According to HSE06, HfGeSn4N8 (Pm) (remark: doubtful: it includes the strain energy of another functional's geometry) has an energy of mixing from GeSn2N4 and HfSn2N4 in the P21/m structure of 31.04 meV/atom.